crystal	symmetry	method	magnetic moment [μB/atom]
Sr4As2O	I4/mmm	r²SCANh	0.00